Simulation summary

Formula	Case	Theory	Remark	Result
(2×1) Si$_{0.5}$Ge$_{0.5}$(100) with one hydrogen atom chemisorbed on each atom of the surface dimers	etch step (*Ge)2(*SiH)Ge• + SF6(g) → (*Ge)2(*SiH)GeF + SF5(g) (the dangling bond taking F from SF6), A$_{cell}$ = 1.22 nm²	r²SCAN+rVV10	one random arrangement of the alloy	change in outward dipole moment per cell from the initial surface to the transition state -0.30 e Å; partial atomic charge (Hirshfeld) of the reacting Ge in the transition structure 0.09 e; partial atomic charge (Hirshfeld) of the reacting S in the transition structure 0.60 e; partial atomic charge (Hirshfeld) of the reacting F in the transition structure -0.16 e; change in outward dipole moment per cell after the reaction step and removal of any gaseous product, relative to the surface before the step -0.21 e Å
a-SiO$_2$ surface at a coverage of 4.1 F nm⁻²	etch step (*O)SiF3 + HF(g) + H2O(g) → *OH + H2O(g) + SiF4(g) (HF breaking the last Si-O back bond, with H2O as the proton's relay; once the site has reacted with 2 HF), at the Si atom initially coordinated to three F at 1.56, 1.57 and 1.57 Å and one O at 1.60 Å, breaking the 1.60 Å bond, 1.45 nm² supercell	r²SCAN+rVV10	one patch of a glass that a learned potential made; one site of one small amorphous model; the surface is metastable, as it has a lower form	change in outward dipole moment per cell after the reaction step and removal of any gaseous product, relative to the surface before the step -0.15 e Å